First-principles data

crystal & space group & case & method & result & expt. \\
\hline
La2AuSi2 & C2/m, #12 & - & r²SCAN-L & computed band gap 0.00 eV & - \\
hcp aluminum & P63/mmc, #194 & (10-11) surface plane, 15.3 Å film & rev-vdW-DF2 & work function 4.32 eV & Al (Fm-3m): work function = 4.2 eV (approximate) \\
VPd9Sn2 & P4/mmm & In substituting for Sn, 1 in 4 & AM05 & density of states within about 0.4 eV of the Fermi level 0.596 states/eV per atom; spin polarisation near the Fermi level 33.59 %; largest spin moment on one atom 0.829 μB & - \\
YScB4 & P6/mmm & neutral Y-on-Sc antisite, 24-atom cell, from the pure elements & PET-OMat-S (machine-learned potential) & formation energy 1.02 eV & - \\